Simulation summary

* Au2CaSrAs2 (space group Pnnm, No. 58): r²SCAN, intrinsic part, bands filled at 300 K spin Hall conductivity in r2SCAN 125 ħ/e S/cm, spin Hall conductivity in r2SCAN with the spin along its own flow 171 ħ/e S/cm